| compound | space group | system | theory | remark | result |
|---|---|---|---|---|---|
| (0001) surface of β-Si3N4 with 6.0 OH and 6.0 NH groups per square nanometre | - | reaction N-H* + Hf(OtBu)4 → N-Hf(OtBu)3* + tBuOH (Hf(OtBu)4 = tetrakis(tert-butoxo)hafnium), 1.50 nm² cell, gas at 10 Pa | transition-state theory on ωB97M-V//r2SCAN+rVV10 | r2SCAN+rVV10 missed its lab check on sticking probabilities; a higher saddle may lie on the way; the slab has a lower form; with estimated vibrations | base-10 logarithm of the per-site net rate in s⁻¹ at 150 °C, assuming no competing reactions -13.0; base-10 logarithm of the per-site net rate in s⁻¹ at 250 °C, assuming no competing reactions -11.8; base-10 logarithm of the per-site net rate in s⁻¹ at 350 °C, assuming no competing reactions -11.0; base-10 logarithm of the per-site net rate in s⁻¹ at 450 °C, assuming no competing reactions -10.4 |
| 2×1-reconstructed (100) face of silicon with one hydrogen atom chemisorbed on every dimer atom | - | band of the Si-H stretch of SiH bonded to three Si (2 modes per cell) at the reacting site before the step Si-H* + HfI4 → Si-HfI3* + HI, 1.2 nm² cell | PBEsol | not checked against measurements | infrared band strength per cell for out-of-plane polarisation 28 km/mol |
| gas-phase dissociative ionization e⁻ + Rh(Me-amd)(CO) → Rh(CO) + Me-amd⁺ (rearranged) + 2 e⁻ | - | Me-amd: N,N'-dimethylacetamidinato | ωB97M-V//ωB97X-D3(BJ) | not checked against measurements | reaction threshold energy from thermochemistry at 0 K 11.20 eV |
| MoO on Si-terminated tetragonal MoSi2(112) with 12.1 preadsorbed O atoms per nm² | - | 1.24 nm² cell | RPBE//rev-vdW-DF2 | the same calculation in rev-vdW-DF2 missed its lab check on clean surfaces; the surface itself rearranges; the layer rearranges into a higher form than its reference, and a lower one may exist; an adsorbed atom has sunk below the surface; the layer has a lower arrangement that the search missed; may include a further rebuilding of the surface | formation energy E_f with respect to solid molybdenum and gaseous H2O and H2 1.02 eV; coverage-induced change in adsorption energy from the clean surface (positive if weaker) 1.57 eV |
| low quartz (SiO2) | - | point defect Si_i, charge +3, spin 1/2, about C1 symmetry, nucleus: O with 2 Si at 1.60 to 1.62 Å, 3.28 Å from the atom with the most spin | r2SCAN on HSE06 geometries | this charge is never the stable one | ¹⁷O NQCC -4.97 MHz; spin density integrated over the atom's Voronoi cell 0.018 electrons |
| CF4 on clean Rh(111) | - | coverage 1.01 per nm², intact | r2SCAN+rVV10 | - | deformation energy of the surface 0.00 eV; deformation energy of the adsorbate 0.00 eV; interaction energy (E_int) of the distorted fragments, adsorbate and surface -0.27 eV; non-local dispersion part of the adsorption energy -0.20 eV; ΔZPVE upon adsorption 0.01 eV; top harmonic vibrational wavenumber of the adsorbate 1244 cm-1 |
| Cu2SnTe3 | Imm2 | r2SCAN structure, axes a < c < b | PBEsol | without dispersion, so weakly bound layers or chains may lie too far apart; it has a gap, or nearly one, in some functional, so may be no metal | ρ₀λ product along a (constant mean free path approximation) 99.2 ×10⁻¹⁶ Ω m²; product of bulk resistivity and electron mean free path for current along b, with constant mean free path 223 ×10⁻¹⁶ Ω m²; ρ₀λ product along c (constant mean free path approximation) 141 ×10⁻¹⁶ Ω m²; ρλ (constant λ, from direction-averaged σ) 139 ×10⁻¹⁶ Ω m² |
| gas-phase dissociative ionization e⁻ + IrCp(CO)(CNMe) → Ir(CO)(CNMe)⁺ + Cp + 2 e⁻ | - | CNMe: methyl isocyanide | r2SCAN-D4//ωB97X-D3(BJ) | not checked against measurements; a ground state's spin is unsure | reaction threshold energy from thermochemistry at 0 K 11.31 eV |
| amorphous In-Ga-Zn-O (In:Ga:Zn = 1:4:1) | - | Zn atom (bonded to 5 O at 1.95 to 2.33 Å), defect-free, quenched sample 2 | r2SCAN | such values missed their lab check; a learned potential made the glass | ⁶⁷Zn quadrupolar coupling constant C_Q -15.4 MHz; η (EFG) 0.62 |
| the reaction Ru(dmbd)(CO)3* → Ru(CO)3* + dmbd* on Ru(0001) precovered with 0.6 dmbd per nm² | - | 1.59 nm² cell, dmbd: 2,3-dimethylbutadiene | r2SCAN+rVV10//rev-vdW-DF2 | the same calculation in rev-vdW-DF2 missed its lab check on clean surfaces' barriers; a ligand is bound by another atom than usual; DFT didn't follow the whole path | forward activation barrier from the adsorbed reactant 1.47 eV |
| Hf0.5Zr0.5O2 with the monoclinic P21/c structure, Mg acceptors on 3.12% of the cation sublattice, O-site vacancies (1.56%) providing charge compensation | - | clamped to the polar phase's (001) plane at +1% biaxial strain, in its own lowest orientation, one quasi-random Zr16Hf15MgO63 cell | r2SCAN | not checked against measurements | shortest axis of the pseudocubic unit cell 5.100 Å; middle pseudocubic lattice parameter 5.259 Å; largest pseudocubic lattice parameter 5.310 Å |
| GaP | F-43m | Bi substituting for P at the (111) coherent twin boundary, a rotation twin, charge 0, relative to its site in the bulk | r2SCAN (VASP) | not checked against measurements | E_seg (hexagonal stacking, 1.2 Å from the fault midplane toward the cation face) -0.045 eV; relative defect energy ΔE at a cubic (k) site 2.0 Å from the fault mid-plane towards the anion-polar face -0.010 eV; E_seg (cubic stacking, 4.3 Å from the fault midplane toward the cation face) 0.000 eV; relative defect energy ΔE at a cubic (k) site 5.1 Å from the fault mid-plane towards the anion-polar face -0.001 eV; E_seg (cubic stacking, 7.5 Å from the fault midplane toward the cation face) 0.000 eV |
| wurtzite Ga0.75Sc0.25N with La on 4.17% of the cation sites | - | stress-free, one quasi-random Ga34Sc12La2N48 cell, uniform polarization reversal through the layered hexagonal structure | HSE06 on r2SCAN+rVV10 geometries | - | calculated E_g (at the transition state) 2.50 eV |
| amorphous InGaZnO4 with a low mass density of 5.24 g cm⁻³ | - | In atom (bonded to 5 O; to 6 O without the defect; 2.34 Å from the defect) at an O vacancy (charge 0; the missing O was bonded to 2 In and 2 Zn; nearest metals In at 1.5 Å, Zn at 2.3 Å, In at 2.3 Å, Zn at 3.3 Å and Ga at 3.4 Å) | r2SCAN | such values missed their lab check, which had only other elements; a learned potential made the glass | nuclear quadrupole interaction constant C_Q(¹¹⁵In) -129 MHz; η (EFG) 0.56 |
| gaseous Ga(acac)3⁺ | - | doublet, cation of: tris(acetylacetonato)gallium | ωB97X-D3(BJ) | - | vibrational zero-point energy 9.264 eV |
| hydroxylated α-Al2O3(0001) (15.3 bridging OH/nm²) | - | Al atom (in C2H6AlO3; bonded to 2 C and O, and to 2 O of the surface) of the adsorbed product of the step O-AlMe2* + O3 → O-AlMe(CH2-OOOH)* (earlier: AlMe3 monomer binds at O-H and loses Me as CH4), coverage 0.73 per nm² | r2SCAN on r2SCAN+rVV10 geometries | the product may have lower forms | ground-state QTAIM charge of Al 2.39 e; Bader charge on core-ionised Al, counting the hole's positive charge 2.57 e; adsorbate's uptake of Bader electrons in response to core ionisation (overstates the charge transfer) 0.26 |
| gaseous SbF3 | - | name: antimony trifluoride | ωB97M-V//ωB97X-D3(BJ) | not checked against measurements | vertical ionization energy 12.33 eV; IE_ad 12.00 eV; EA_ad 1.02 eV; first VDE of the corresponding monoanion 2.89 eV |
| Al/Ni-terminated NiAl(110) with adsorbed CH3N(CH3)CCH | - | - | detailed balance with unit sticking on r2SCAN+rVV10//rev-vdW-DF2 | the same calculation in rev-vdW-DF2 missed its lab check on binding energies | log10 of the rate constant for desorption in s⁻¹ at 200 °C -10.3; log10 of the rate constant for desorption in s⁻¹ at 300 °C -5.4; log10 of the rate constant for desorption in s⁻¹ at 400 °C -1.9 |
| V_O in a-In2O3 | - | 180-atom sample no. 3 | DD-PBE0 | a learned potential made the glass; not checked against measurements | percolation threshold energy for long-range hopping above the most stable site, charge state +2 1.15 eV |
| amorphous SiCN:H dielectric whose H atomic fraction is 39% (represented by Si36N22C28H54) | - | reaction Si-H + H2O → Si-OH + H2 of one molecule with one Si-H bond, at one 1.49 Å bond picked for a low transition state, with the attacked Si bonded to 1 H, 2 N and 1 C, and the leaving H to 1 Si | PBE0-D3(BJ) on r2SCAN+rVV10 geometries | not checked against measurements; the glass is a bond-switching model | encounter complex energy relative to the infinitely separated molecule and glass -0.38 eV |
| single O2 molecule in an interstitial position in amorphous 1:3 In-Zn oxide | - | at a site beside a void where it rests at charge 0 as a triplet O2 molecule, with O bonded to no metal, and O bonded to Zn at 2.27 Å | r2SCAN | a learned potential made the glass; not checked against measurements, and a related check on crystals missed; one site in one model; includes a lasting rearrangement of the glass | effective U of the defect 0.57 eV |
| clean Si(001)-(2×1) surface | - | reaction AsH3(g) → AsH2* + H* (dissociative adsorption) at neighbouring atoms of two dimers in one row (bare Ge and bare Ge), 2.36 nm² cell | r2SCAN+rVV10 | this method missed its lab check on barriers; a state with two lone dangling bonds may have a lower, spin-polarized form | transition-state energy relative to the adsorbed state 0.42 eV; energy of the transition state above the separated reactants -0.43 eV; energy barrier of the reverse step 1.30 eV |
| 180° domain wall on (100) in polar orthorhombic (Pca21) ZrO2 | - | with the tetragonal pattern kept and the polar layers in register, at -2% biaxial strain across the polar axis | r2SCAN | not checked against measurements | domain wall energy per unit area 230.9 mJ/m²; barrier for the whole wall to move one step, with oxygen staying in its cation tetrahedron 50.7 mJ/m²; polarisation jump ΔP across the wall, oxygen not leaving its cation tetrahedron 118.0 μC cm⁻² |
| the reaction Mo(NH2)Cp2* → MoCp2* + NH2* on Mo/N-terminated β-Mo2N(001) | - | - | optB88-vdW//rev-vdW-DF2 | the same calculation in rev-vdW-DF2 missed its lab check | forward activation barrier from the adsorbed reactant 0.49 eV |